First-principles data

With r²SCAN+rVV10, we obtain for the reaction Hf-O + H2S → Hf-SH + H-O of one molecule with one Hf-O bond in HfSiO$_4$ in the amorphous state (one representative bond, d(Hf–O) = 2.06 Å, forming ∠Hf–O–Hf = 111° and 115°, attacked Hf bound to 6 O, leaving O to 3 Hf) (remark: a learned potential made the glass; other bonds change too; the attacked bond doesn't fully break) a zero-point energy (ZPE) contribution to the transition state energy, referenced to the isolated molecule and the empty glass of 0.02 eV and a ZPE(products) − ZPE(free reactant molecule) − ZPE(empty glass) of 0.18 eV.

With r²SCAN+rVV10, we obtain for the reaction Al-O + NH3 → Al-NH2 + H-O of one molecule with one Al-O bond in LaAlO$_3$ in the amorphous state (for cleavage of one typical Al–O bond of length 1.76 Å, Al center bound to 4 O, departing O bound to 2 Al and 1 La, angles at O of 120° and 134° to the bond) (remark: a learned potential made the glass; other bonds change too; the attacked bond doesn't fully break) a zero-point energy (ZPE) contribution to the transition state energy, referenced to the isolated molecule and the empty glass of 0.01 eV and a ZPE(products) − ZPE(free reactant molecule) − ZPE(empty glass) of 0.12 eV.

Calculations on the reaction Si-O + H2S → Si-SH + H-O of one molecule with one Si-O bond in BPSG oxide with atomic ratios B/Si = 3/14 and P/Si = 2/14 (simulation cell Si$_{28}$B$_6$P$_4$O$_{75}$) (at a typical Si–O–Si linkage of 143°, breaking bond 1.62 Å, target Si bonded to 4 O, leaving O to 2 Si) with r²SCAN+rVV10 (remark: the glass is a bond-switching model; rough, as the saddle's unstable mode wasn't resolved) yield a zero-point energy (ZPE) contribution to the transition state energy, referenced to the isolated molecule and the empty glass of 0.11 eV.

Calculations on the reaction Ta-N + CH3OH → Ta-OCH3 + H-N of one molecule with one Ta-N bond in amorphous Ta3N5 (at one 2.11 Å bond picked for a low transition state, with the attacked Ta bonded to 6 N, and the leaving N to 4 Ta at angles of 95°, 119° and 148° to the bond) with r²SCAN+rVV10 (remark: a learned potential made the glass; other bonds change too; the attacked bond doesn't fully break) yield a zero-point energy (ZPE) contribution to the transition state energy, referenced to the isolated molecule and the empty glass of 0.00 eV and a ZPE(products) − ZPE(free reactant molecule) − ZPE(empty glass) of 0.14 eV.

Calculations on the reaction Zr-O + NH3 → Zr-NH2 + H-O of one molecule with one Zr-O bond in ZrSiO$_4$ in the amorphous state (one representative bond, d(Zr–O) = 1.99 Å, forming ∠Zr–O–Zr = 107° and 119°, attacked Zr bound to 6 O, leaving O to 3 Zr) with r²SCAN+rVV10 (remark: a learned potential made the glass; other bonds change too; the attacked bond doesn't fully break) yield a zero-point energy (ZPE) contribution to the transition state energy, referenced to the isolated molecule and the empty glass of 0.01 eV and a ZPE(products) − ZPE(free reactant molecule) − ZPE(empty glass) of 0.14 eV.

With r²SCAN+rVV10, we obtain for the reaction Ge-Se + HF → Ge-F + H-Se of one molecule with one Ge-Se bond in GeSe$_2$ in the amorphous state (for one 2.44 Å Ge–Se bond chosen for its low-energy transition state, attacked Ge coordinated by 2 Se, leaving Se by 2 Ge, Ge–Se–Ge angle 94°) (remark: a learned potential made the glass; the attacked bond doesn't fully break) a zero-point energy (ZPE) contribution to the transition state energy, referenced to the isolated molecule and the empty glass of -0.07 eV and a ZPE(products) − ZPE(free reactant molecule) − ZPE(empty glass) of -0.01 eV.

Calculations on the reaction Si-O + H2 → Si-H + H-O of one molecule with one Si-O bond in La$_2$Si$_2$O$_7$ in the amorphous state (for cleavage of one typical Si–O bond of length 1.63 Å, Si center bound to 4 O, departing O bound to 1 Si and 2 La, angles at O of 103° and 134° to the bond) with r²SCAN+rVV10 (remark: a learned potential made the glass; other bonds change too; the highest of 2 saddles) yield a zero-point energy (ZPE) contribution to the transition state energy, referenced to the isolated molecule and the empty glass of 0.18 eV.

With r²SCAN+rVV10, we obtain for the reaction Ge-S + H2S → Ge-SH + H-S of one molecule with one Ge-S bond in GeS$_2$ in the amorphous state (for one 2.14 Å Ge–S bond chosen for its low-energy transition state, attacked Ge coordinated by 3 S, leaving S by 2 Ge, Ge–S–Ge angle 100°) (remark: a learned potential made the glass; the attacked bond doesn't fully break) a zero-point energy (ZPE) contribution to the transition state energy, referenced to the isolated molecule and the empty glass of 0.00 eV and a ZPE(products) − ZPE(free reactant molecule) − ZPE(empty glass) of 0.06 eV.